crystal, space group, method, remark, energy of mixing from HfSnO4 and HfSnS4 in the P-421m structure [meV/atom]
HfSnSO3, #8, SevenNet-l3i5 (machine-learned potential), doubtful: the cell and its end members may not have kept one structure, 115.1